Formula  Symmetry  System  Functional  Result
tetragonal Ti₂Cu  I4/mmm  (001) facet, 15.9 Å thick  r2SCAN  electronic density of states near the Fermi level (within about 0.2 eV) 1.214 states/eV per atom
monoclinic SiCO₄  Cc  -  rev-vdW-DF2  directionally averaged hole effective mass (harmonic mean) 4.180 m_e